DFT results

| crystal | space group | case | method | remark | result |
|---|---|---|---|---|---|
| trigonal SnTlSbBr6 | P312 | -2.4% (0001) biaxial strain | DD-r²SCANH | - | theoretical smallest direct gap 3.325 eV |
| hexagonal Ti2FeN (titanium iron nitride) | P63/mmc | in the Hf2FeN lattice | DFT-PBEsol | - | net moment 0.31 μB/atom |
| LiSc2Ni | P4/mmm | - | BEEF-vdW | - | energy of formation -0.19 eV/atom |
| monoclinic InHfTi2N4 (indium hafnium titanium nitride) | P2/m | shear strain of +4.5% between the [001] and [010] directions | DFT-PBEsol | - | density of states within about 0.2 eV of the Fermi level 0.464 states/eV per atom; energy relative to the unstrained cell 9.864 meV/atom; shear stress 6.522 GPa |
| rhombohedral SnS2 (tin sulfide) | R-3m | - | DFT (LDA) | - | volume 21.8 Å³/atom |
| triclinic CaTi2O5 (calcium titanium oxide) | P-1 | in the CaGe2O5 lattice | DFT-r2SCAN | - | mean distance to the nearest neighbour 1.861 Å; mean distance from the Ti site to its first shell of neighbours 1.876 Å |
| Si2H7N3O2 | P-1 | - | HSE06+D3(BJ) | - | theoretical smallest direct gap 5.185 eV |
| Sc4In3Te | Cmmm | - | AM05 | doubtful: it includes the strain energy of another functional's geometry | energy of formation -0.41 eV/atom |
| rhombohedral B5P2AsSb2 | R3m | R3m ordering, 12% unlike pairs | PET-OMAD-S (machine-learned potential) | - | energy of formation 0.08 eV/atom |
| wurtzite CdO | P63mc | started as Cmc21 | SevenNet-l3i5 (machine-learned potential) | - | shear modulus (Hill average) 19.80 GPa; Young's modulus (Hill average) 55.66 GPa; elastic constant C11 131.9 GPa; elastic constant C12 91.86 GPa; elastic constant C13 83.40 GPa; elastic constant C33 113.0 GPa |
| monoclinic SrCaFeN2 (strontium calcium iron nitride) | C2/m | uniaxial strain ∥ [100]: -2.25%, transverse dimensions constant | DFT-PBEsol | - | hole mass (harmonic mean over directions) 0.870 m_e; largest spin moment on one atom 2.056 μB; energy relative to the unstrained cell 2.331 meV/atom; uniaxial stress, positive in tension -1.839 GPa |
| In3Al2P5 | R-3m | - | vdW-DF3-opt1 | doubtful: it includes the strain energy of another functional's geometry | energy of formation -0.15 eV/atom |
| AgPbOBr | P4/nmm | at 3 GPa | rVV10 | doubtful: the gap is so narrow that the bands may be crossed or inverted | theoretical smallest direct gap 0.090 eV |
| orthorhombic AlInPAs | Pmm2 | - | DFT-PBEsol | - | volume 24.0 Å³/atom |
| monoclinic Y2OS2 | P21/c | - | PBE0 | - | theoretical band gap 4.33 eV |
| tetragonal Al2PSb | I-42d | uniaxial strain ∥ [100]: -2.4% | M06-2X | - | theoretical band gap 3.66 eV |
| orthorhombic MoOs3 intermetallic | Pmmn | +1.5% (100) biaxial strain | PET-OMAD-S (machine-learned potential) | - | volume 14.5 Å³/atom |
| YGa3Al2N6 | C222 | - | DFT-PBEsol | - | lowest optical phonon at the zone centre (negative if imaginary) 149.5 cm⁻¹; mean electronic relative permittivity 5.924; long-wavelength refractive index (mean over directions) 2.434 |
| CuVF6 | R-3 | - | WC | - | energy of formation -2.42 eV/atom |
| monoclinic SnVSe3Te | C2/m | in the VPtSe3Te lattice | rev-vdW-DF2 | - | density of states within about 0.4 eV of the Fermi level 0.632 states/eV per atom; spin polarisation near the Fermi level 25.90 %; largest spin moment on one atom 0.804 μB |
| ZrPtGa | P-62m | on the lattice of ZrFeGa | DFT-r2SCAN | - | mean distance to the nearest neighbour 2.589 Å; mean distance from the Pt site to its first shell of neighbours 2.624 Å |
| orthorhombic Al5RhNiCo2Ru | Amm2 | - | DFT-HSE06 | doubtful | energy of formation -0.82 eV/atom |
| rhombohedral Al4Nb3C6 (aluminum niobium carbide) | R-3m | - | OFR2 | doubtful: it includes the strain energy of another functional's geometry | energy of formation -0.38 eV/atom |
| tetragonal AlZnCo2Ru2Ti2 | P-4m2 | - | DFT-r2SCAN | - | bulk modulus 210 GPa |